Simulation summary

monoclinic hafnium(IV) oxide, complex of a S atom occupying an O lattice site and a Ti atom occupying a Hf lattice site, charge -2, spin 1, on the O site with 3 Hf at a mean 2.08 Å, about C1 symmetry, nucleus: O with 3 Hf at 2.10 to 2.19 Å and 1 Ti at 2.28 Å, 2.28 Å from the atom with the most spin by DD-PBE0 on HSE06 geometries => isotropic ¹⁷O hyperfine coupling a 1.78 MHz, axial ¹⁷O hyperfine coupling b (A∥ = a + 2b) -0.58 MHz, net spin on the atom (in its Voronoi cell) 0.029 electrons
ordered Hf0.5Zr0.5O2 (Pc), complex of a N atom occupying an O lattice site and a W atom occupying a Hf lattice site, polar orthorhombic phase, Hf and Zr in alternate (001) planes, charge 0, spin 1/2, on the O site with 2 Hf and 1 Zr at a mean 2.11 Å, about C1 symmetry, nucleus: O with 1 W at 2.09 Å, 2 Zr at 2.14 to 2.28 Å and 1 Hf at 2.38 Å, 2.09 Å from the atom with the most spin by r2SCAN on HSE06 geometries (remark: in a test radical the isotropic part was over 25% off the all-electron value) => isotropic ¹⁷O hyperfine coupling a -4.99 MHz, axial ¹⁷O hyperfine coupling b (A∥ = a + 2b) -4.01 MHz
baddeleyite (zirconium(IV) oxide), Os atom occupying a Zr lattice site, charge -3, spin 1/2, about C1 symmetry, nucleus: O with 1 Os at 2.01 Å and 3 Zr at 2.09 to 2.24 Å, 2.01 Å from the atom with the most spin by HSE (remark: this charge is never the stable one) => isotropic ¹⁷O hyperfine coupling a -0.05 MHz, axial ¹⁷O hyperfine coupling b (A∥ = a + 2b) -7.49 MHz, net spin on the atom (in its Voronoi cell) 0.059 electrons, net p spin on the atom (in its PAW sphere) 0.027 electrons
alpha-aluminum(III) oxide (R-3c), Cr atom occupying an Al lattice site, charge +2, spin 1/2, about C1 symmetry, nucleus: O with 1 Cr at 1.78 Å and 3 Al at 1.92 to 2.16 Å, 1.78 Å from the atom with the most spin by PBEsol on HSE06 geometries => isotropic ¹⁷O hyperfine coupling a 2.22 MHz, axial ¹⁷O hyperfine coupling b (A∥ = a + 2b) -11.2 MHz, quadrupole coupling eQVzz/h of ¹⁷O -2.74 MHz, net spin on the atom (in its Voronoi cell) 0.019 electrons
rutile GeO2 (P42/mnm), Cu on Ge's site, charge 0, spin 3/2, about Cs symmetry, nucleus: O with 3 Ge at 1.87 to 1.93 Å, 4.44 Å from the atom with the most spin, mean of 2 alike by DD-PBE0 on HSE06 geometries => isotropic ¹⁷O hyperfine coupling a -1.00 MHz, axial ¹⁷O hyperfine coupling b (A∥ = a + 2b) -1.77 MHz, quadrupole coupling eQVzz/h of ¹⁷O 7.61 MHz, net spin on the atom (in its Voronoi cell) 0.024 electrons